Formula  Space group  Case  Theory  Remark  Result
YCuOTe  P4/nmm, no. 129  (102) facet, CuO termination above Te, from the bulk band edges  DFT (r2SCAN)  -  ionization potential (IP) 4.2 eV
Bi2MgO4  C2/m, no. 12  V_Bi center  hybrid DFT (HSE06)  -  E(3+/2+) - E_VBM 0.36 eV; E_CBM - E(3+/2+) 2.87 eV; E(2+/+) - E_VBM 0.60 eV; E_CBM - E(2+/+) 2.63 eV; E(+/0) - E_VBM 1.02 eV; E_CBM - E(+/0) 2.20 eV
monoclinic ZrO2  P21/c, no. 14  F_i–Ca_Zr pair  DFT (r2SCAN)  Ca_Zr–F_i can rearrange into a lower defect  metastable E(2-/3-) - E_VBM 1.16 eV
RbScCr2O8  P-3m1, no. 164  (0001) facet, a half-occupied layer of Rb termination above O, from the bulk band edges  hybrid DFT (HSE06)  -  conduction band minimum below the vacuum level 3.3 eV
cubic GaAs  -  Sn_Ga–N_As pair  hybrid DFT (HSE06)  -  pairing energy ((N_As–Sn_Ga)^• from N_As^× + Sn_Ga^•, energy cost of separating the pair) -0.04 eV; pairing energy ((N_As–Sn_Ga)^× from N_As^× + Sn_Ga^• + e⁻, energy cost of separating the pair) 0.28 eV; pairing energy ((N_As–Sn_Ga)′ from N_As^× + Sn_Ga^• + 2 e⁻, energy cost of separating the pair) 0.50 eV
B2 ZrPd  Pm-3m  (110) surface, ending in ZrPd over ZrPd  DFT (r2SCAN)  -  specific surface energy 1.5 J/m^2
InAlN2  I-42d, no. 122  (101) facet, a half-occupied layer of N termination above In, from the bulk band edges  hybrid DFT (HSE06)  -  ionization potential (IP) 5.1 eV
SrMn(SO4)2  R-3  (10-11) surface, ending in O over half a plane of Mn and O  r2SCAN+U  -  specific surface energy 0.5 J/m^2